Crystal, Space group, System, observed, Functional, Remark, Result
Cu-Cd-Al compound Cu3CdAl8, #65, -, -, DFT-PBEsol, -, lattice parameter a 8.220 angstrom; lattice parameter b 11.92 angstrom; c-axis length 4.089 angstrom
Mo-Ru compound MoRu, #187, -, -, DFT-PBE, -, lattice parameter a 2.769 angstrom; c-axis length 4.449 angstrom; density 11.07 g cm⁻³; mean nearest-neighbour distance 2.740 angstrom; shortest interatomic distance 2.740 angstrom
gallium antimonide GaSb, #119, "Sn incorporated on the Ga sublattice (Sn_Ga), with 6.25% tin", -, DFT-PBE, -, lattice parameter a 5.522 angstrom; c-axis length 3.210 angstrom; mean distance between the dopant and its 6 nearest neighbours 3.122 angstrom; ΔV_atom/V_atom 1.392 %
3R-CuRhO2, -, "Pd incorporated on the Rh sublattice (Pd_Rh), with 25% palladium", -, DFT-PBEsol, -, lattice parameter a 3.082 angstrom; c-axis length 17.04 angstrom; mean distance between the dopant and its 6 nearest neighbours 2.093 angstrom; ΔV_atom/V_atom 1.300 %
Pd2SiGe, Pmc21, -, -, DFT-r2SCAN, -, lattice parameter a 3.496 angstrom; lattice parameter b 6.214 angstrom; c-axis length 5.698 angstrom; density 8.411 g cm⁻³; mean nearest-neighbour distance 2.463 angstrom; shortest interatomic distance 2.428 angstrom
tin carbide SnC, #186, "Sb incorporated on the Sn sublattice (Sb_Sn) (site 2 of 2), 1 out of 16", -, DFT-PBEsol, -, lattice parameter a 3.563 angstrom; c-axis length 11.63 angstrom; mean distance between the dopant and its 4 nearest neighbours 2.166 angstrom; ΔV_atom/V_atom 0.509 %
indium aluminum phosphide In5AlP6, #156, -, -, DFT-PBE, -, lattice parameter a 4.159 angstrom; c-axis length 20.39 angstrom
K6Cl5Br, #10, -, -, DFT-PBE, -, lattice parameter a 7.886 angstrom; lattice parameter b 4.551 angstrom; c-axis length 11.15 angstrom
indium scandium nitride InSc2N3, -, "(10-10)-oriented slab, approximately 11 Å thick, {211} in cubic notation", -, DFT-PBE, -, lattice parameter a 3.250 angstrom; lattice parameter b 7.857 angstrom; mean nearest-neighbour distance 2.135 angstrom; thickness between the outermost atoms 10.16 angstrom
yttrium scandium aluminum nitride YSc3AlN5, #160, "C incorporated on the N sublattice (C_N) (site 1 of 5), 1 out of 15", -, DFT-PBE, -, lattice parameter a 3.201 angstrom; c-axis length 39.23 angstrom; mean distance between the dopant and its 6 nearest neighbours 2.347 angstrom; ΔV_atom/V_atom 0.745 %
zirconium titanium nitride Zr2TiN3, #164, -, -, DFT-PBEsol, -, lattice parameter a 3.146 angstrom; c-axis length 7.677 angstrom
ordered GaP0.4As0.6, #8, "Se incorporated on the As sublattice (Se_As) (site 2 of 3), 1 out of 9", -, DFT-PBE, -, lattice parameter a 6.989 angstrom; lattice parameter b 4.025 angstrom; c-axis length 16.44 angstrom; mean distance between the dopant and its 4 nearest neighbours 2.580 angstrom; ΔV_atom/V_atom 1.649 %
CoFe, P-6m2, -, "CoFe (wairauite, Pm-3m): density 8.2 g/cm³", DFT-PBE, doubtful, lattice parameter a 2.457 angstrom; c-axis length 3.921 angstrom; density 9.297 g cm⁻³; mean nearest-neighbour distance 2.420 angstrom; shortest interatomic distance 2.420 angstrom
InGaO3 II, -, "Sn incorporated on the In sublattice (Sn_In), 1 out of 6", -, DFT (LDA), -, lattice parameter a 3.302 angstrom; c-axis length 12.07 angstrom; mean distance between the dopant and its 6 nearest neighbours 2.106 angstrom; ΔV_atom/V_atom 1.161 %
InAl2SbAs2, #44, -, -, DFT-r2SCAN, -, lattice parameter a 4.211 angstrom; lattice parameter b 4.240 angstrom; c-axis length 17.92 angstrom; density 4.571 g cm⁻³; mean nearest-neighbour distance 2.544 angstrom; shortest interatomic distance 2.487 angstrom
Hf2ZrS5Te, -, nanosheet, -, DFT-PBE, -, lattice parameter a 3.709 angstrom; lattice parameter b 19.24 angstrom; mean nearest-neighbour distance 2.579 angstrom; thickness between the outermost atoms 3.406 angstrom; average distance from S to its 3 nearest neighbors 2.557 angstrom